Within HISS, monoclinic tungsten monoboride (C2/c, No. 15) is found to have a mean density of states in a window of roughly ±0.4 eV centred on EF of 0.283 states/eV per atom.
tetragonal CuAl4 (I4/mmm, No. 139) was studied in DFT (r2SCAN), where its calculated E_gap equals 0.0 eV.
Within DFT-PBEsol, a neutral Cu vacancy in orthorhombic CuAsSe (Pnma, No. 62) (24-atom cell, chemical potentials of the pure elements) is found to have a formation enthalpy of 0.3 eV.
Within DFT-PBEsol, RaZnPF (P4/nmm) is found to have a calculated E_gap of 0.2 eV.
The (11-20) surface of CdGaSbSe (R3m) (6.5 Å film) was studied in HISS+SOC (remark: doubtful: it includes the strain energy of another functional's geometry), where its E_surf equals 0.5 J/m².
Within DFT (r2SCAN), the (101) facet of tetragonal Hf5Mn4Fe (P4/mmm, No. 123) (film thickness 12.2 Å) is found to have a mean density of states in a window of roughly ±0.2 eV centred on EF of 0.871 states/eV per atom, a spin polarization near EF of -26.16 % and a largest on-site spin moment of 4.146 Bohr magnetons.
tetragonal Mg5Au4Ge (P4/mmm, No. 123) was studied in r2SCAN+SOC, where its calculated E_gap equals 0.0 eV.
Neutral Ar at an interstitial site in hexagonal SrPd2In (P63/mmc, No. 194) (32-atom cell, chemical potentials of the pure elements) was studied in hybrid DFT (HSE06) (remark: doubtful: it includes the strain energy of another functional's geometry), where its formation enthalpy equals 2.6 eV.
Within DFT-PBEsol, orthorhombic ordered AlP0.2As0.8 (Imm2, No. 44) is found to have a formation energy from the elements of -0.5 eV/atom.
Within PET-OMat-S (machine-learned potential), a neutral Hf vacancy in rhombohedral Hf2NiAl3 (R-3m, No. 166) (24-atom cell, chemical potentials of the pure elements) is found to have a formation enthalpy of 2.5 eV.
A Sc substitutional on Nb in tetragonal NbVGe2Sb2 (P4mm, No. 99) (1 of 4 replaced) was studied in DFT (r2SCAN), where its ΔE_sub equals -0.5 eV.
Within DFT-PBEsol, MgZn5GeO8 (Immm) is found to have a volume per atom of 10 Å^3/atom.
Within SevenNet-l3i5 (machine-learned potential), tetragonal VWGe4 (P4/mmm, No. 123) is found to have a formation energy from the elements of 0.0 eV/atom.
Within r2SCAN+SOC, In substituting for Sb in Zr6RhSb2 (P31m) (1 in 6) (remark: doubtful: it includes the strain energy of another functional's geometry) is found to have a ΔE_sub of 1.5 eV.
monoclinic TiTaO4 (P21/c, No. 14) was studied in MACE-MPA-0 (machine-learned potential), where its lowest zone-center optical phonon frequency (negative if imaginary) equals 43.71 cm-1.
Within DFT (r2SCAN), Al substituting for Zn in stannite Cu2ZnGeSe4 (I-42m) (1 in 4) is found to have a lattice constant a of 5.610 Å, a lattice parameter c of 11.17 Å, a mean dopant–neighbour distance over the 4 closest atoms of 2.416 Å and a volume change per atom of 0.993 %.
The (100) facet of tetragonal RbLiWO4 (I-4, No. 82) (film thickness 8.6 Å) was studied in SG4, where its electron affinity (EA) equals 2.2 eV.
Within TM, neutral C at an interstitial site in hexagonal HfTaPd6 (P63/mmc, No. 194) (32-atom cell, chemical potentials of the pure elements) (remark: doubtful: it includes the strain energy of another functional's geometry) is found to have a formation enthalpy of 2.0 eV.
A Br substitutional on Te in tetragonal Zr3Te2 (I4/mmm, No. 139) (1 of 10 replaced) was studied in r2SCAN+D3(BJ), where its ΔE_sub equals -0.1 eV.
Within hybrid DFT (HSE06), a (101) film of EuAgSeF (about 11 Å thick, with Te for the outermost Se) is found to have a net magnetic moment μ of 1.8 μB/atom.
Within MS0, a neutral In vacancy in cubic InCoSb (F-43m, No. 216) (24-atom simulation cell) is found to have a mean density of states in a window of roughly ±0.4 eV centred on EF of 0.761 states/eV per atom.
The (001) facet of orthorhombic Nb5Ru6Pd (Immm, No. 71) (film thickness 6.4 Å) was studied in hybrid DFT (HSE06), where its calculated E_gap equals 0.0 eV.
The (10-10) surface of MgZrSb2 (P-3m1) (7.1 Å film) was studied in DFT (r2SCAN), where its E_surf equals 0.8 J/m².
Within hybrid DFT (HSE06), neutral antisite Ga on the Al sublattice (site 1 of 2) in orthorhombic ordered Ga0.5Al0.5Sb (C222, No. 21) (24-atom cell, chemical potentials of the pure elements) (remark: doubtful: it includes the strain energy of another functional's geometry) is found to have a formation enthalpy of 0.1 eV.
Within DFT (r2SCAN), a Ni substitutional on Cu in hexagonal BaCuSn (P63/mmc, No. 194) (1 of 8 replaced) is found to have a ΔE_sub of 0.4 eV.
Within DFT (r2SCAN), a Zn substitutional on Al in tetragonal CdAl2Te4 (P-42m, No. 111) (1 of 8 replaced) is found to have a ΔE_sub of 1.0 eV.
A neutral S vacancy (site 1 of 3) in orthorhombic Pb3SnS4 (Pmn21, No. 31) (32-atom simulation cell) was studied in GW (G0W0 from r2SCAN), where its calculated width of the largest electronic gap close to EF equals 0.620 eV and its calculated electronic gap between occupied and empty levels equals 0.620 eV.
tetragonal Ti5Pd3 (P4/mmm, No. 123) was studied in SevenNet-0 (machine-learned potential) (remark: doubtful: it relaxed to a cell whose proportions differ from the given one's by over 8%), where its G_VRH equals 19.55 GPa, its Young's modulus (Voigt–Reuss–Hill average) equals 56.20 GPa, its elastic stiffness constant C11 equals 164.8 GPa, its elastic stiffness constant C12 equals 145.0 GPa, its elastic stiffness constant C13 equals 136.7 GPa and its elastic stiffness constant C33 equals 178.1 GPa.
Within DFT-PBEsol, the (100) surface of RhAs (Pnma) (14.1 Å film) is found to have a mean density of states in a window of roughly ±0.2 eV centred on EF of 0.568 states/eV per atom.
The (010) facet of orthorhombic Ba2SrPd (Immm, No. 71) (film thickness 9.1 Å) was studied in hybrid DFT (HSE06), where its work function Φ equals 2.3 eV.
The (010) facet of laurionite-type SrHOI (film thickness 10.5 Å) was studied in DFT-PBEsol, where its E_surf equals 0.5 J/m².
Within DFT-PBEsol, a neutral Ag vacancy (12-fold site) in orthorhombic Au8Ag3Ga2 (Cmmm, No. 65) (26-atom cell, chemical potentials of the pure elements) is found to have a formation enthalpy of 0.7 eV.